DFT results

Formula & Space group & Theory & Result \\
\hline
CaPd6Sn4 & P-6m2 & DFT (r2SCAN) & interband ε2 (3 eV) 10; interband ε2 (5 eV) 6.5 \\
Ta3GeN & Cmcm & DFT (r2SCAN) & volume 14.3 Å³ per atom \\